Computed values

Compound & Space group & Functional & Remark & ΔH_mix relative to NbPd₂ (Immm) and NbCo₂ (Immm) [meV atom⁻¹] \\
\hline
NbCoPd & Imm2 & RPA@PBEsol & doubtful: it includes the strain energy of another functional's geometry & 58.51 \\